First-principles data

C2N2S2Se (Pnma) was studied in r2SCAN+D4, where its energy of formation equals 0.42 eV/atom. Within r2SCAN meta-GGA, potassium hafnium fluoride (P-3m1) is found to have an energy of formation of -3.69 eV/atom. Within DFT (PBE), Na5NpO6 (C2/m) is found to have a density of 4.60 g/cm³, an energy above competing phases of -79 meV/atom and a cohesive energy of 4.54 eV/atom. Within r2SCAN meta-GGA, FeLiSe2 (I-42d) is found to have a net moment of 0.00 μB/atom. CrLaOTe (P4/nmm) was studied in r2SCAN meta-GGA, where its net moment equals 0.00 μB/atom. Within r2SCAN+rVV10, KMo2O8V (P-3m1) is found to have a density of 3.59 g/cm³ and a cohesive energy of 5.69 eV/atom. CsK2CuO2 (I4/mmm) was studied in r2SCAN meta-GGA, where its energy of formation equals -1.18 eV/atom. Within r2SCAN+U, CoF6LiRb2 (R-3m) is found to have a density of 4.15 g/cm³ and an energy above competing phases of -16 meV/atom.